{"compound": "tiemannite (mercuric selenide)", "system": "point defect Ni_{Hg}, sublattice concentration 1/16", "method": "r2SCAN+rVV10", "net spin moment of the cell [μB]": 2.074, "largest spin moment on one atom [μB]": 1.233}
{"compound": "CuPt2S4", "space_group": "No. 10", "system": "point defect Ag_{Cu}, 25% Ag-doped", "method": "HSEsol", "remark": "doubtful: differences from other cells or methods may come from unequal k-meshes, smearings or other settings", "theoretical widest gap near the Fermi level [eV]": 0.967, "theoretical gap between filled and empty levels [eV]": 0.967}
{"compound": "CaCu2GeS4", "space_group": "I-42m", "system": "Cl substituting for S, 1 in 16", "method": "LDA", "remark": "doubtful: it includes the strain energy of another functional's geometry", "substitution energy [eV]": 0.51}
{"compound": "Zr3MgN4", "space_group": "No. 139", "system": "(1 0 0) face, t_film = 6.8 Å", "method": "HISS", "remark": "doubtful", "work function [eV]": 1.89}
{"compound": "strontium stannate", "space_group": "No. 74", "system": "point defect Hf_{Sr}, sublattice concentration 1/8", "method": "PET-OMAD-S (machine-learned potential)", "substitution energy [eV]": 1.43}
{"compound": "Sb2Se2Te", "space_group": "R-3m", "system": "Pt substituting for Sb, 1 in 26", "method": "MS-B86bl", "remark": "doubtful: it includes the strain energy of another functional's geometry", "substitution energy [eV]": 0.57}
{"compound": "Sn3In8", "space_group": "No. 12", "system": "(1 1 0) face, t_film = 4.3 Å", "method": "PBEsol", "remark": "doubtful", "density of states within about 0.2 eV of the Fermi level [states/eV per atom]": 0.460}
{"compound": "tetragonal lanthanum vanadate", "system": "point defect H_{O}, 3.12% H-doped", "method": "HSE06", "lattice constant a [Å]": 7.460, "lattice constant c [Å]": 6.534, "mean distance from the doped site to its nearest neighbour [Å]": 1.722, "change in volume per atom [%]": 0.220}
{"compound": "BiNi2SbAs2", "space_group": "No. 4", "method": "HSE06", "density of states within about 0.4 eV of the Fermi level [states/eV per atom]": 0.265}
{"compound": "TlKCl2", "space_group": "No. 160", "system": "(11-20) face, t_film = 6.5 Å", "method": "HSE06", "theoretical smallest direct gap [eV]": 4.715}
{"compound": "GaInNAs", "space_group": "No. 8", "system": "(0 1 0) face, t_film = 7.4 Å", "method": "PBEsol", "electron affinity [eV]": 4.41}
{"compound": "Pb2SeTe", "space_group": "No. 141", "method": "r2SCAN", "volume [Å³/atom]": 32.3}
{"compound": "RuSi4P4", "space_group": "No. 1", "system": "point defect Sn_{Si} (site 2 of 4), sublattice concentration 1/16", "method": "r2SCAN", "lattice constant a [Å]": 4.968, "lattice constant b [Å]": 5.697, "lattice constant c [Å]": 6.207, "mean distance from the doped site to its 4 nearest neighbours [Å]": 2.504, "change in volume per atom [%]": 1.798}
{"compound": "AuBaSbSe3", "space_group": "No. 11", "system": "(0 1 0) face, t_film = 4.1 Å", "method": "r2SCAN", "ionization energy [eV]": 4.98}
{"compound": "rutile ruthenium oxide", "system": "(1 0 0) face, t_film = 8.9 Å", "method": "PET-OMAD-S (machine-learned potential)", "surface energy [J/m2]": 1.71}
{"compound": "Co4ZrGe6", "space_group": "No. 121", "method": "PBEsol", "density of states within about 0.4 eV of the Fermi level [states/eV per atom]": 0.564}